## NaLi$_2$CuBr$_4$ in No. 121, Br vacancy defect (Vac$_{Br}$), in equilibrium with the phases into which the crystal would decompose
r2SCAN+rVV10 with HSE06 band edges results
remark: further charges may be stable
formation energy with Fermi level at valence band top (charge +1): 0.53 eV
formation energy with Fermi level at valence band top (charge 0): 3.28 eV
formation energy with Fermi level at valence band top (charge -1): 5.84 eV